Simulation summary

| Crystal | Symmetry | System | Functional | Result |
|---|---|---|---|---|
| TaAu5 | P4/mmm | uniaxial [100] strain of -1.5% | PET-OMat-S (machine-learned potential) | cell volume per atom 17.8 Å³/atom |
| LiLa2RuO6 | P21/c | uniaxial [100] strain of +2% | r2SCAN meta-GGA | maximum first-shell Ru–neighbour separation r_max 1.962 Å; average lateral strain -0.686 % |
| KTi2F7 | Cmmm | - | r2SCAN meta-GGA | a-axis length 6.411 Å; unit-cell edge length b 10.23 Å; cell parameter along the c axis 3.981 Å; crystallographic density D_x 3.406 g/cm^3; mean distance to the closest neighbouring atom 2.086 Å |
| Ru4Rh | I4/m | - | SevenNet-l3i5 (machine-learned potential) | cell volume per atom 14.0 Å³/atom |
| Cu2MgCl4 | Aem2 | - | GFN1-xTB (tight binding) | cell volume per atom 23.1 Å³/atom |
| scheelite-type LuVO4 | I41/a | +2% uniaxial strain along [110] | DFT (PBEsol) | median optical transition energy 6.532 eV; energy relative to the unstrained structure 2.055 meV per atom; σ (uniaxial, tension positive) 3.054 GPa |
| Hf4ZrTiN4O6 | Cm | at 6 GPa | DFT (PBEsol) | cell volume per atom 13.0 Å³/atom |
| Co3CuAl2 | P3m1 | at 4.5 GPa | PBEsol+DMFT | largest local d moment surviving at long times in the paramagnet 0.516 μ_B; highest instantaneous on-site magnetic moment of the d electrons 1.503 μ_B; quasiparticle mass renormalisation 1.778 |
| Hf4ScGaN2 | P-6m2 | +2% uniaxial strain along [1-100], other dimensions held | MGGAC | electronic DOS in a window of about ±0.2 eV centered on the Fermi energy 0.425 states/eV per atom |
| LiYI4 | P-1 | - | rev-vdW-DF2 | ΔH_f -1.67 eV atom⁻¹ |
| MgHg3S4 | P-43m | - | HSE06 hybrid DFT | a-axis length 5.855 Å; crystallographic density D_x 6.240 g/cm^3; mean distance to the closest neighbouring atom 2.499 Å |
| TiNi3Si2 | C2/m | using the ZrNi3Si2 cell parameters | r2SCAN meta-GGA | electronic DOS in a window of about ±0.4 eV centered on the Fermi energy 0.655 states/eV per atom |
| Hg5S3SeTe | R3m | - | r2SCAN meta-GGA | cell volume per atom 23.1 Å³/atom |
| Li2CrBr4 | C2/m | - | PBEsol+DMFT | calculated bandgap energy 1.87 eV |
| Zr2PtNi3Si4 | P-4m2 | - | r2SCAN meta-GGA | C33 284.9 GPa; C44 93.00 GPa; Poisson's ratio (Hill) 0.321; longitudinal sound speed in the polycrystalline material 6.113 km/s; polycrystalline shear wave velocity 3.137 km/s; Debye temperature Θ_D from the average sound velocity 432.9 K |
| Nb3Cr5 | Cmmm | using the V3Cr5 cell parameters | DFT (PBEsol) | electronic DOS in a window of about ±0.2 eV centered on the Fermi energy 0.647 states/eV per atom |